First-principles data

We ran DFT-LDA on Si3C5 [P-43m, no. 215] and found that its bulk elastic modulus is 260 GPa.